| Crystal | Symmetry | Case | Theory | Remark | Elastic-constant Debye temperature TD [K] |
|---|---|---|---|---|---|
| YFeB2O6 | R-3, no. 148 | - | GGA-PBEsol | not the ground state | 608.9 |
| CsKCaH4 | I4mm, no. 107 | - | GGA-PBEsol | - | 263.4 |
| CaMg2P2 | P-3m1 | - | LDA | - | 523.5 |
| Ba2CuSe3 | Immm, no. 71 | - | HSE | - | 216.8 |
| Ti3Pt3Ge2Sn | I-4m2, no. 119 | - | GGA-PBEsol | - | 316.9 |
| CdInPSe | R3m | - | GGA-PBEsol | - | 234.8 |
| BaCa2Sb2 | P-3m1 | - | GGA-PBEsol | - | 206.0 |
| Sr6Pb2SO | Fm-3m, no. 225 | - | MACE-MPA-0+D3(BJ) (machine-learned potential) | - | 220.1 |
| Na4SeS | Pmmn, no. 59 | superlattice period 2 + 2 | GGA-PBEsol | - | 307.4 |
| BaSr2Mg | P4/mmm, no. 123 | - | GGA-PBEsol | - | 151.8 |
| Cr2Ru3Ir3 | Fmmm, no. 69 | - | PET-OMat-S (machine-learned potential) | - | 465.4 |
| TaRh | P4/mmm, no. 123 | - | GGA-PBEsol | - | 335.1 |
| TiV2Ir | F-43m, no. 216 | - | GGA-PBEsol | - | 407.2 |
| vanadium monosulfide (VS) | P-6m2, no. 187 | - | r²SCAN | - | 691.8 |
| NbV3Ni8 | Immm, no. 71 | - | PET-OMat-S (machine-learned potential) | - | 327.9 |
| Li2Ba2SbBi | P-6m2, no. 187 | - | optB88-vdW | - | 219.8 |